Computed values

When Cu substituting for Ni at the (111) twin boundary in MnP-type NiSi (most stable site, one solute atom per 1.14 nm²) is calculated with DFT-r2SCAN, the nearest Si neighbour distance from the Cu solute is 2.37 Å, the nearest Ni neighbour distance from the Cu solute is 2.58 Å, the Bader charge on the Cu solute atom is -0.09 e and the V_Voronoi of the Cu solute is 13.4 Å3.
We ran rev-vdW-DF2//r2SCAN+rVV10 on the reaction B2H6(g) → BH3* + BH3* (dissociative adsorption; the two halves go to opposite ends of two neighbouring dimers) at whichever two nearby dimer atoms give the lowest path (bare Si and bare Si) on clean Si(001)-2×1 (2.36 nm² cell) (remark: r2SCAN+rVV10 missed its lab check on barriers) and found that its relative energy of the transition state (zero = separated reactants) is -0.26 eV.
We ran PBE0-D3(BJ)/SMD//B3LYP-D4 on the reaction HCl + TiF3(NH2) → NH3 + TiF3Cl in aqueous solution (1 M undissociated species in pure water, implicit solvent only) (remark: checked against only a few measurements) and found that its Gibbs free energy change for the reaction at 25 °C is -54.8 kJ/mol.
We ran optB88-vdW on rev-vdW-DF2 geometries on an ordered monolayer of the thiol C6H5F9S (R-SH → RS* + ½ H2, R = 1H,1H,2H,2H-perfluorohexyl) on bare Pt(111) (2.5 molecules per nm², 1 per cell) (remark: not checked against measurements; noisy by about 0.05 eV) and found that its surface work function prior to functionalisation is 6.00 eV.
We ran HSE06-D3(BJ)//r2SCAN+rVV10 on the reaction O-H* + O-VOCl2* → (O)2VOCl* + HCl (later ligand exchange; following O-H* + VOCl3 → O-VOCl2* + HCl; the grafted V is bonded to one O of the surface) on OH-terminated amorphous SiO2 (4.1 OH/nm²) (1.45 nm² slab cell) (remark: r2SCAN+rVV10 missed its lab check on barriers; one patch of a glass that a learned potential made) and found that its ΔE‡ (from the start of the path) is 0.74 eV, its ΔE‡_rev (adsorbed products) is 0.32 eV and its overall energy barrier including desorption (largest rise from any state to a later one) is 0.75 eV.
We ran PBEsol on rescaled r2SCAN geometries on an interstitial carbon atom in TaB2 (tantalum boride) (P6/mmm) (in 1 bar CH4 + 1 bar H2, provided no compound precipitates) (remark: not checked against measurements; the real crystal is probably full of vacancies, unlike this ideal one) and found that its log₁₀ solubility of C (C/host atomic ratio) at 100 °C is -84.7, its log₁₀ solubility of C (C/host atomic ratio) at 400 °C is -44.6 and its log₁₀ solubility of C (C/host atomic ratio) at 800 °C is -25.8.
When anatase-structured TiO2–ZrO2 ordered as a (001) superlattice (cation planes alternating 5 then 1, zero-stress cell, C2221, axes taken from the ideal anatase cell, a ≤ b) is calculated with DFT (LDA) (remark: not checked against measurements; functionals disagree on whether it's polar), the ionic polarization calculated from formal charges is 0.0 μC/cm2.
When interstitial O near the interface of SiO2 on Si3N4 (1.5 Å into the amorphous Si3N4 from interface 2, bonded to 3 Si at charge +2, bonded to 2 Si at charge -2) is calculated with TASK (remark: one site in one model; a metastable level in HSE06; the defect moves or rebonds away from this site; its depth differs with its charge; the same calculation in HSE06 missed its lab check), the 0/-1 trap level above the valence band edge of amorphous Si3N4 is 1.18 eV and the -1/-2 trap level above the valence band edge of amorphous Si3N4 is 1.25 eV.
When the band of the O-H stretch of OH bonded to Mo and two Zr (one mode per cell) at the reacting site after the step O-H* + MoO2Cl2 → O-MoO2Cl* + HCl on hydroxylated (001) surface of monoclinic ZrO2 with 7.5 bridging OH groups per nm² (lateral cell size 1.1 nm²) is calculated with DFT-PBEsol (remark: not checked against measurements; the product may have lower forms; rough, from few k-points), the integrated IR absorption intensity per cell, summed over both in-plane polarisations is 150 km/mol.
When the AlF2 adsorbate on the Al/Ru-terminated RuAl(110) facet is calculated with rev-vdW-DF2, the closest Al(ads)–Ru(surf) contact is 2.54 Å, the shortest aluminum-aluminum bond from adsorbate to surface is 2.71 Å, the closest F(ads)–Al(surf) contact is 1.99 Å and the length of the longest Al-F bond within the adsorbed species is 1.81 Å.
When In on Hf's site next to Ti on Hf's site in monoclinic HfO2 (P21/c) (charge 0, spin 1/2, about C1 symmetry, nucleus: In with 7 O at 2.10 to 2.40 Å, part of the defect, 2.34 Å from the atom with the most spin) is calculated with DFT-HSE06 (remark: a lower, rearranged state exists), the quadrupolar coupling constant C_Q of ¹¹⁵In is 131 MHz, the asymmetry of the EFG tensor is 0.65, the spin density integrated over the atom's Voronoi cell is -0.003 electrons, the s-orbital spin population in the atom's PAW sphere is -0.002 electrons, the local p-channel spin population (PAW-sphere projection) is -0.003 electrons and the d-orbital spin population in the atom's PAW sphere is -0.001 electrons.
When an O atom (bonded to 3 In and 1 Ga; 3.33 Å from the defect) at an O vacancy holding one H (charge -1; as H on metal; the missing O was bonded to 4 In; nearest metals In at 2.0 Å, In at 2.3 Å, In at 2.3 Å, In at 2.3 Å and In at 3.6 Å) in amorphous In-Ga oxide (In:Ga = 3:1) is calculated with DFT-r2SCAN (remark: not checked against measurements; a learned potential made the glass; it may ionize in a larger cell; metals trap two of the electrons, and in HSE06 such forms are almost never as stable as charge +1; without the cell's charged background, about 0.2 eV higher per unit of positive charge; with the core hole its sign may differ), the initial-state O 1s core-level binding energy shift relative to the O average in the defect-free film is 0.16 eV and the defect-induced initial-state shift in the O 1s binding energy of the same atom is -0.07 eV.
We ran DFT-PBEsol on wurtzite AlN co-doped with Zn (16.7% of cation sites) and Zr (16.7% of cation sites) (film orientation (0001), biaxial strain +1%, one Al32Zn8Zr8N48 SQS, switching path: uniform, via layered hexagonal) (remark: the same calculation in r2SCAN+rVV10 missed its lab check; real films switch at far lower fields) and found that its intrinsic E_c from the steepest slope of the path (forward) is 20.6 MV/cm and its intrinsic coercive field from the maximum slope of the switching path, backward is 20.4 MV/cm.
We ran DFT-r2SCAN on Sn substituting for Al at the (211) twin boundary in θ-CuAl2 (1.36 solute atoms per nm²) (remark: may include another fault beside the boundary) and found that its closest Sn-Cu approach is 2.60 Å, its closest Sn-Al approach is 2.81 Å, its Bader charge on the tin solute is -0.44 e and its segregation-induced normal expansion of the grain boundary, relative to the undecorated boundary is 0.06 Å.
When the etch step (*N)3Si(NH2) + HF(g) → (*N)3SiF + NH3(g) (HF replacing NH2, with a neighbouring group of the surface as the proton's relay) on amorphous Si3N4 with NH2 and NH surface densities of 4.3 and 4.3 nm⁻² (reacting Si initially has N nearest neighbors at 1.73, 1.73, 1.79 and 1.79 Å and loses its bond to the one at 1.73 Å, 1.16 nm² cell) is calculated with HSE06-D3(BJ)//r2SCAN+rVV10 (remark: not checked against measurements; its edge-sharing tetrahedra may be unusually reactive; one patch of a glass that a learned potential made; one site of one small amorphous model; the surface is metastable, as it has a lower form), the energy of the separated products relative to the separated reactants is -0.97 eV, the reaction energy from separated reactants to adsorbed products is -1.29 eV and the energy required to desorb the volatile reaction product is 0.32 eV.
We ran DFT-r2SCAN on a pair made of an interstitial hydrogen atom and substitutional carbon on the oxygen site in β-Ga2O3 (C2/m) (O site with 3 Ga ligands, mean bond length 1.91 Å, net spin moment 0 μB when the charge is +3 and 1 μB when it is +2, metastable geometry at charge +3) (remark: it has rearranged away from the named sites; one charge is never the lowest (negative U)) and found that its ΔQ (+3/+2) is 5.17 amu^½ Å and its maximum ionic displacement between the +3 and +2 charge states is 0.66 Å.
When a Ga atom (bonded to 5 O; to 4 O without the defect; 3.37 Å from the defect) at interstitial H (charge -1; as H on metal; nearest metals Zn at 1.7 Å, Ga at 1.9 Å, Ga at 2.8 Å, In at 2.8 Å and Zn at 2.9 Å) in amorphous In-Ga-Zn oxide (In:Ga:Zn = 1:3:6) is calculated with DFT-r2SCAN (remark: not checked against measurements; a learned potential made the glass; usually not the lowest form at this charge; without the cell's charged background, about 0.2 eV higher per unit of positive charge; with the core hole its sign may differ), the initial-state Ga 1s core-level binding energy shift relative to the Ga average in the defect-free film is -0.16 eV and the defect-induced initial-state shift in the Ga 1s binding energy of the same atom is 0.02 eV.
We ran r2SCAN+rVV10//rev-vdW-DF2 on the bond scission of adsorbed C2H4 that gives CH2CH* and H* on iridium (100) (remark: the same calculation in rev-vdW-DF2 missed its lab check) and found that its forward activation barrier from the adsorbed reactant is 0.18 eV and its E_TS − E(gas-phase reactant) is -1.74 eV.
We ran PBEsol on rescaled r2SCAN geometries on a free-standing (112) nanofilm (thickness 3.05 nm) of intermetallic Al3Hf (I4/mmm) (D0_22, 13 atomic layers thick, T = 300 K, transport along [11-1]) (remark: not checked against measurements) and found that its Sharvin conductance per width G_Sh/W at a Fermi-level offset of -0.2 eV is 15.1 G₀/nm, its Sharvin conductance per width G_Sh/W at a Fermi-level offset of -0.1 eV is 14.1 G₀/nm, its Sharvin conductance per width G_Sh/W at a Fermi-level offset of +0.1 eV is 12.7 G₀/nm and its Sharvin conductance per width G_Sh/W at a Fermi-level offset of +0.2 eV is 11.8 G₀/nm.
When the transition state of the gas-phase protolysis Ni(CH2CHCH2)2 + HI → Ni(CH2CHCH2)I + CH3CHCH2 (singlet path) is calculated with ωB97X-D3(BJ), the bond-forming H···C distance is 1.87 Å and the Mayer bond order of the forming H-C bond is 0.14.
We ran r2SCAN with half a core hole on an O atom (neighbours Zn at 1.89 Å (which has 4 O), Zn at 1.91 Å (4 O), In at 2.13 Å (6 O)) in amorphous InGaZnO_x (In/Ga/Zn molar ratio 1/1/2) (pristine, quenched model 8, 1 eV broadening, energies calibrated against the measured ZnO peak) (remark: such values missed their lab check; a learned potential made the glass) and found that its O K-edge absorption threshold (taken at a cross-section of 0.25 Mb) is 531.77 eV, its centroid energy of the O K-edge absorption spectrum between 528 and 548 eV is 538.44 eV, its O K-edge XANES peak energy (peak 1 of 2) is 533.7 eV and its energy of the 2nd of 2 peaks in the O K-edge XANES is 537.4 eV.
We ran HSE06 (partly with r2SCAN force constants) + T-matrix and Boltzmann transport on Mn on Si's site in 4H-SiC (P63mc) (4H polytype, quasi-cubic (k) Si site, charge -1, 4 unpaired electrons, no free-carrier scattering, 1e20 defects/cm³) (remark: the same calculation in r2SCAN missed its lab check on dopants that give free carriers; the defect's scattering is probably a little low; leaves out scattering by the defect's spin or reorientation; rough, as its electronic state depends on the k-points) and found that its κ_L (⊥ c, 300 K) is 187 W/(m K) and its κ_L ∥ c at 300 K is 162 W/(m K).
We ran r2SCAN+rVV10//rev-vdW-DF2 on adsorbed NH3 → adsorbed NH2 + adsorbed H on Ru(10-15) bearing 2.4 Me-amd ligands per nm² (1.69 nm² cell, Me-amd: N,N'-dimethylacetamidinate) (remark: the same calculation in rev-vdW-DF2 missed its lab check on clean surfaces' barriers) and found that its forward activation barrier from the adsorbed reactant is 1.17 eV and its reverse activation barrier from the separately adsorbed products is 1.71 eV.
We ran r2SCAN on r2SCAN+rVV10 geometries on intact adsorbed Hf(NMe2)4 on AlN(0001) surface with three F atoms per four surface Al atoms (at a coverage of 1.00/nm²) (remark: the slab has an unscreened polarization field; partly dissociated, with a bond stretched by over 18%; a bond of the surface opens) and found that its ΔE_vac relative to the adsorbate-free surface is -1.10 eV.
We ran ωB97M-V//r2SCAN+rVV10 on the etch step (*Ge)3GeF + H2O(g) → (*Ge)2GeF(OH) + *GeH (H2O breaking the Ge-Ge back bond) on Ge(111), with one F on each top Ge atom (1.25 nm² cell) (remark: r2SCAN+rVV10 missed its lab check on barriers) and found that its energy barrier from the adsorbed state is 2.06 eV, its apparent activation barrier relative to the separated reactants is 1.47 eV and its reverse barrier is 0.97 eV.
We ran DFT-HSE06 on Cd on Ga's site next to Mg on Ga's site in zinc-blende GaP (F-43m) (charge -1, spin 1/2, about Cs symmetry, nucleus: P with 2 Ga at 2.30 to 2.31 Å, 1 Mg at 2.49 Å and 1 Cd at 2.52 Å, with the most spin) and found that its spin density integrated over the atom's Voronoi cell is 0.347 electrons, its s-orbital spin population in the atom's PAW sphere is 0.007 electrons and its local p-channel spin population (PAW-sphere projection) is 0.200 electrons.
We ran HSE06 on r2SCAN geometries on cubic BN (F-43m) with Se on 1.56% of the N sites (1.3×10²¹ cm⁻³) (periodic array of neutral dopants, at the undoped r2SCAN lattice, no spin-orbit coupling) (remark: this method missed its lab check) and found that its Fermi level with the valence band maximum set to zero is 5.985 eV, its electron optical mass is 0.405 m₀ and its bare plasma energy is 2.13 eV.
We ran DFT-r2SCAN on Ti in fcc Rh (at the Σ7 (321)[-111] STGB) (substituted for Rh, areal solute concentration 1.23 atoms/nm²) (remark: the solute's site lies off the boundary plane) and found that its closest Ti-Rh approach is 2.60 Å, its Bader charge on the titanium solute is 1.56 e and its segregation-induced normal expansion of the grain boundary, relative to the undecorated boundary is 0.01 Å.
When a pair made of substitutional phosphorus on the silicon site and substitutional lanthanum on the hafnium site in hafnon (HfSiO4) (charge +1, spin 1/2, about C2v symmetry, nucleus: O with 1 Si at 1.62 Å, 1 Hf at 2.15 Å and 1 La at 2.43 Å, with the most spin, mean of 2 alike) is calculated with DFT-HSE06, the Fermi contact hyperfine coupling a_iso of ¹⁷O is -12.9 MHz, the ¹⁷O dipolar hyperfine coupling T (A∥ = a_iso + 2T) is -28.3 MHz, the quadrupolar coupling constant χ of oxygen-17 is 4.03 MHz, the asymmetry of the EFG tensor is 0.61, the spin density integrated over the atom's Voronoi cell is 0.168 electrons and the s-orbital spin population in the atom's PAW sphere is 0.003 electrons.
When polar o-Hf0.5Zr0.5O2 with 6.25% of the cations replaced by Ba and 3.12% of the O sites left vacant as compensation (biaxially strained (-2%) (001) film, single Hf15Zr15Ba2O62 SQS, coherent polarization reversal, O-crossing path through Pbcm (cation planes traversed)) is calculated with r2SCAN+rVV10 (remark: this method missed its lab check; real films switch at far lower fields), the intrinsic E_c from the steepest slope of the path (forward) is 16.3 MV/cm and the intrinsic coercive field from the maximum slope of the switching path, backward is 17.2 MV/cm.
When the surface reaction Si2Cl6(a) → SiCl2SiCl3(a) + Cl(a) on the Si termination of tetragonal MoSi2(112) in the presence of 6.5 preadsorbed Cl atoms per nm² (simulation cell of 1.24 nm² in the surface plane) is calculated with harmonic transition-state theory on RPBE//rev-vdW-DF2 (remark: the surface itself rearranges; the saddle has no imaginary mode on a rigid slab; the layer rearranges into a higher form than its reference, and a lower one may exist; may include a further rebuilding of the surface; the barrier may be too low, as DFT didn't follow the whole path; may be too fast, as any rise to the separated fragments isn't counted; the reactant is unbound in this method, so this means little), the log10 of the forward rate coefficient in s⁻¹ at 200 °C is -12.9, the log10 of the forward rate coefficient in s⁻¹ at 300 °C is -8.4 and the log10 of the forward rate coefficient in s⁻¹ at 400 °C is -5.2.
We ran HSE06-D3(BJ)//r2SCAN+rVV10 on the reaction O-ZnCl* + H2O → O-Zn(OH)* + HCl (co-reactant's ligand exchange; following O-H* + ZnCl2 → O-ZnCl* + HCl; the grafted Zn is bonded to one O and one OH of the surface) on amorphous InGaZnO4 with 6.9 OH per nm² (1.16 nm² cell) (remark: r2SCAN+rVV10 missed its lab check on barriers; a lower path may exist; no saddle was found; one patch of a glass that a learned potential made) and found that its reaction barrier with respect to the adsorbed initial state is 2.58 eV.